First-principles data

MACE-MPA-0+D3(BJ) (machine-learned potential) run on BeCd4Zn3Se8 [Pm] finished: bulk elastic modulus = 55 GPa
DFT (PBE) run on B1 YAs finished: bulk elastic modulus = 77 GPa